First-principles data

An O atom (neighbours Ga at 1.86 Å (which has 4 O), Zn at 1.97 Å (3 O), In at 2.06 Å (5 O); 2.23 Å from the defect) at an O vacancy (charge 0; the missing O was bonded to 2 Ga and 1 Zn; nearest metals In at 2.1 Å, Zn at 2.1 Å, Ga at 2.2 Å, Ga at 2.9 Å and In at 3.2 Å) in InGaZnO4 in the amorphous phase (broadening of 1 eV, energy axis shifted so the ZnO peak matches experiment) was studied in r2SCAN with half a core hole (remark: not checked against measurements; a learned potential made the glass), where its peak cross-section of the O K-edge absorption (1st of 3 peaks) equals 0.84 Mb, its peak cross-section of the O K-edge absorption (2nd of 3 peaks) equals 1.34 Mb and its peak cross-section of the O K-edge absorption (3rd of 3 peaks) equals 0.38 Mb. a regular O atom near the interface of amorphous SiO2 on amorphous InGaZnO4 (model 2) (3.4 Å into the amorphous InGaZnO4 from interface 2, total charge +1, reaction: O-H → H on another O, sought towards the channel's middle) was studied in r2SCAN + transition-state theory with a kT/h prefactor (remark: one path at one site in one model; not checked against measurements), where its log10 of the zero-point-corrected forward rate per second (at 125 °C) equals 6.7 and its log10 of the zero-point-corrected forward rate per second (at 400 °C) equals 9.4. Within ωB97M-V//r2SCAN+rVV10, the reaction O-H* + Ru(EtCp)2 → O-Ru(EtCp)* + EtCpH (Ru(EtCp)2 = bis(ethylcyclopentadienyl)ruthenium) at a full inhibitor layer of butanethiol (bound by BuSH + OH* → C4H9S* + H2O; 3.3 per nm²) on amorphous HfO2 surface bearing 6.7 OH groups per nm² (surface cell area 1.19 nm²) (remark: not checked against measurements; from a constrained structure, not a true saddle; one patch of a glass that a learned potential made) is found to have a transition-state energy (relative to the separated reactants) of 0.81 eV, an activation barrier (from the adsorbed state) of 1.78 eV and a shift of the transition-state energy by the inhibitor (inhibited less uninhibited surface, each at its best site) of -0.10 eV. An O atom (bonded to 2 In and 1 Ga at 1.84 to 2.32 Å) in amorphous InGaO_x (In/Ga = 3/1) (defect-free quenched configuration #2) was studied in LAK on r2SCAN geometries (remark: such values missed their lab check; a learned potential made the glass), where its quadrupole coupling C_Q of ¹⁷O equals 4.17 MHz. Within HSE06 ΔSCF, an O atom (bonded to 1 H at 0.97 Å, 1 Al at 1.80 Å and 1 Zn at 2.01 Å; bonded to the added H; 0.1 Å into the amorphous InGaZn4O7 from the interface) at C on O's site with added H (charge 0; spin moment 1 μB; 1.4 Å into the amorphous InGaZn4O7 from the interface) in a stack of a-Al2O3/a-InGaZn4O7 stack (remark: atoms' shifts narrowly missed their lab check; one small model of the interface; the mean of any spin-split line; includes a wider rearrangement of the stack; a lower structure may be missing) is found to have a core-level O 1s binding-energy shift (relative to the same atom without the defect) of 2.03 eV. A Zn atom (neighbours O at 1.96, 2.00 and 2.00 Å; H at 1.69 and 2.07 Å; nearest metal Ga at 2.94 Å; 1.69 Å from the defect) at an O vacancy holding two H (charge 0; as two H on metals; the missing O was bonded to 1 In, 1 Ga and 2 Zn; nearest metals Zn at 1.7 Å, Ga at 1.9 Å, Zn at 2.3 Å, In at 2.4 Å and Zn at 3.5 Å) in amorphous 1:3:2 indium-gallium-zinc oxide was studied in r²SCAN (remark: such values missed their lab check; a learned potential made the glass), where its quadrupole coupling C_Q of ⁶⁷Zn equals -9.5 MHz and its field-gradient asymmetry η equals 0.67. *CH3C(CH2)NCHC → *CH2C(CH2)NCHC + *H on NiSi2(111) (Si-terminated) was studied in RPBE//rev-vdW-DF2 (remark: not checked against measurements), where its reaction energy (each species adsorbed separately) equals -0.14 eV. zinc blende Al0.67Sc0.33N with Lu on 16.7% of the cation sites (stress-free, one quasi-random Al24Sc16Lu8N48 cell) was studied in HSE06 on r2SCAN+rVV10 geometries (remark: not checked against measurements), where its highest filled level relative to the wurtzite phase's (aligned at the anions) equals -0.18 eV and its lowest empty level relative to the wurtzite phase's (aligned at the anions) equals -0.61 eV. Within r2SCAN+rVV10, the reaction N-MoF5* + NH3 → N-MoF4(NH2)* + HF (co-reactant's ligand exchange; following N-H* + MoF6 → N-MoF5* + HF; the grafted Mo is bonded to one N of the surface; one surface proton has also moved) on β-Si3N4(0001) surface with 6.0 NH2/nm² and 6.0 NH/nm² (1.50 nm² supercell) is found to have a length of the new Mo-N bond in the product of 1.95 Å. Pt at the Mo(001)/TiN(001) coincidence interface (solute coverage 1 atom per 0.79 nm², 8:9 coincidence cell, 45° rotation, TiN strained -0.7% and -0.7%) was studied in r²SCAN (remark: not checked against measurements; an idealized interface, with no sites tried inside the TiN), where its free-surface segregation energy from a substitutional site in bulk Mo (negative if bound) (solute on the Mo fracture surface) equals -1.84 eV. MoCl5 adsorbed on a full inhibitor layer of 2,2,6,6-tetramethyl-3,5-heptanedione (enol) (bound by Hthd → C11H19O2* + ½ H2; 1.3 per nm²) on bare Mo(110) slab (surface cell area 1.54 nm²) was studied in transition-state theory on rev-vdW-DF2//r2SCAN+rVV10 (remark: not checked against measurements; its electronic state is in doubt; with estimated vibrations), where its Arrhenius activation energy of molecular desorption (400 °C) equals 5.53 eV, its log10 of the rate constant of molecular desorption in s⁻¹ (250 °C) equals -35.2, its log10 of the rate constant of molecular desorption in s⁻¹ (400 °C) equals -23.3 and its log10 of the rate constant of molecular desorption in s⁻¹ (550 °C) equals -15.8. PCl3 adsorbed on clean p(2×2)-reconstructed Ge(100) surface with asymmetric dimers (surface cell area 1.28 nm²) was studied in transition-state theory on HSE06-D3(BJ)//r2SCAN+rVV10 (remark: not checked against measurements), where its Arrhenius activation energy of molecular desorption (250 °C) equals 0.98 eV, its log10 of the rate constant of molecular desorption in s⁻¹ (150 °C) equals 5.0, its log10 of the rate constant of molecular desorption in s⁻¹ (250 °C) equals 7.2, its log10 of the rate constant of molecular desorption in s⁻¹ (350 °C) equals 8.7 and its log10 of the rate constant of molecular desorption in s⁻¹ (450 °C) equals 9.8. Within RPBE-D3//r2SCAN+rVV10, AlMe3 adsorbed on α-quartz SiO2(0001) with 9.7 F per nm² (molecularly adsorbed at 0.70 per nm²) (remark: not checked against measurements; at best metastable, as a reacted form is lower in r2SCAN+rVV10) is found to have an adsorption energy (against half a free Al2Me6 molecule) of 0.08 eV. Within scalar-relativistic r2SCAN, a single gas-phase pair of neutral Ti and As atoms (lowest electronic state found, unrestricted calculation) is found to have a net number of unpaired spins (2 Å apart) of 1. an adatom of N on free-standing monolayer phosphorene was studied in rev-vdW-DF2, where its most stable charge with Fermi level in mid gap equals 0.00 e. Within PBEsol + Boltzmann transport with a constant mean free path, Pd13Tl9 (P-3m1, No. 164) (r2SCAN-relaxed structure) (remark: the same calculation in r2SCAN missed its lab check) is found to have an apparent carrier density from the size of the mean Hall coefficient at 295 K of 6.75 ×10²² cm⁻³ and a Hall mobility at 295 K per nm of mean free path of 0.384 cm²/(V s). Within harmonic transition-state theory on RPBE//rev-vdW-DF2, Mo(NH2)Cl3* decomposition to Mo(NH)Cl3* + H* over Mo/N-terminated β-Mo2N(001) is found to have a log10 of the forward rate constant in s⁻¹ (200 °C) of 0.6, a log10 of the forward rate constant in s⁻¹ (300 °C) of 2.8 and a log10 of the forward rate constant in s⁻¹ (400 °C) of 4.4. Within rev-vdW-DF2, a parallel bilayer of H-MoTe2 in AbA AbA stacking (in-plane lattice strained -1% along both axes, site letters run upward, cations lowercase and anions uppercase) (remark: not checked against measurements; sensitive to the choice of valence shells) is found to have an energy relative to AbA BcB stacking of 87.69 meV per unit cell and an interlayer spacing between the facing atomic planes of 4.172 Å. the reaction CNH2* → CNH* + H* on Rh(111) was studied in RPBE//rev-vdW-DF2 (remark: not checked against measurements), where its reaction energy (each species adsorbed separately) equals 0.40 eV. An N atom (bonded to 2 H and N) of intact adsorbed N2H4 on F-terminated amorphous Al2O3 (7.2 F nm⁻²) (adsorption density 0.90 nm⁻²) was studied in r2SCAN on r2SCAN+rVV10 geometries (remark: one small patch, and a learned potential made the glass; the surface is metastable, as it has a lower form), where its Bader charge of N (ground state) equals -0.77 e, its Bader charge of N (with the core hole, counting its charge) equals -0.98 e and its adsorbate's gain of Bader electrons with the core hole (which overstates the charge transfer) equals 0.09. H2O on the fluorinated anatase TiO2(101) surface, terminal F 5.2 nm⁻², bridging F 5.2 nm⁻² (molecularly adsorbed at 0.86 per nm²) was studied in RPA@PBEsol//r2SCAN+rVV10 (remark: not checked against measurements), where its adsorption energy (negative if bound) equals -0.24 eV. Within ωB97M-V/SMD//B3LYP-D4 with 12 explicit outer waters, the dissociation of [TaF4(OH)2]⁻ into [TaOF4(OH)]²⁻ and H⁺ in water (remark: this method missed its lab check; the method's mean absolute error on like measurements is 1.6 log units) is found to have a pKa at 25 °C of 4.8 and a standard Gibbs energy of reaction at 25 °C of 27.2 kJ/mol. Si-Si scission by HF2⁻(aq) (Si model cluster: SiH2(OH)-SiH3) (3 added explicit waters, c(etchant) = 1 mol/L, along the associative path) was studied in ωB97M-V/SMD//B3LYP-D4 (remark: this method missed its lab check), where its Gibbs energy of the product complex relative to the separated reactants (25 °C) equals -113.0 kJ/mol. (Mg, Sn)-codoped w-AlN with Mg on 12.5% and Sn on 12.5% of cation sites (zero stress, one Al36Mg6Sn6N48 special quasirandom structure (SQS), single-domain) was studied in PBEsol (remark: the same calculation in r2SCAN+rVV10 missed its lab check), where its piezoelectric constant d33 equals 7.9 pm/V, its piezoelectric constant d31 equals -3.3 pm/V, its piezoelectric constant d15 equals -4.1 pm/V and its piezoelectric constant d33,f of a clamped film (along c) equals 5.66 pm/V.